DFT results

PdPtNi2Zn4 (Pmmm), 1 + 1 superlattice
functional: GGA-PBE
atomic volume: 13.3 Å³ per atom

SnGe3Te2Se2 (R3m), 2:2 superlattice
functional: GGA-PBEsol
mass density: 6.185 g/cc
average distance from each atom to its closest neighbor: 2.803 Å
length of lattice vector a: 4.111 Å
c-axis length: 41.27 Å
mean bond length at the Te site for 6-fold coordination: 3.003 Å
mean bond length at the Se site for 6-fold coordination: 2.874 Å

Zn2SeTe (P3m1)
functional: GGA-PBEsol
atomic volume: 25.1 Å³ per atom

Li4In2SbAs (P4/mmm), 1 + 1 superlattice
functional: PET-OMAD-S (machine-learned potential)
remark: doubtful: it relaxed to a cell whose proportions differ from the given one's by over 8%
formation energy from the elements: -0.36 eV atom⁻¹

ScInAlGaO6 (R3), 1:1 superlattice
functional: GGA-PBEsol
remark: doubtful: it includes the strain energy of another functional's geometry
formation energy from the elements: -2.58 eV atom⁻¹

MoRu2Co (P-6m2)
functional: revPBE
magnetization M: 0.43 μ_B/atom

HfCo2Si (P4/mmm)
functional: DFT-LDA
atomic volume: 12.2 Å³ per atom

La2Pt4AlGeSi2 (P4mm), 1:1 superlattice
functional: GGA-PBE
electronic density of states near the Fermi level (within about 0.4 eV): 0.526 states/eV per atom

GaAlP2 (P-4m2)
functional: GGA-PBE
atomic volume: 20.9 Å³ per atom

InAl3As4 (Amm2)
functional: GGA-PBEsol
remark: doubtful
conduction-band effective mass: 0.10 mₑ

ScAg2Al (Fm-3m)
functional: r2SCAN+rVV10
electronic density of states near the Fermi level (within about 0.4 eV): 0.352 states/eV per atom

AlInGa2Sb4 (Pc), 2:2 superlattice
functional: PET-OMat-S (machine-learned potential)
formation energy from the elements: -0.12 eV atom⁻¹

HfZrCN (P-6m2), 4 + 4 superlattice
functional: GGA-PBE
mass density: 9.888 g/cc
average distance from each atom to its closest neighbor: 2.283 Å
length of lattice vector a: 3.230 Å
c-axis length: 21.99 Å
mean bond length at the N site for 6-fold coordination: 2.326 Å
mean bond length at the C site for 6-fold coordination: 2.308 Å

Ga3Sb2As (P-4m2)
functional: GGA-PBEsol
formation energy from the elements: -0.16 eV atom⁻¹

germanium carbide (GeC), two-dimensional crystal, bilayer, 0° twist, C at the hollow site
functional: revTPSS
remark: doubtful
valence band maximum below the vacuum level: 4.95 eV

GeBiSbTe4, two-dimensional crystal, 180°-twisted bilayer, Te-on-Te stacking
functional: rev-vdW-DF2
remark: doubtful
WF: 5.33 eV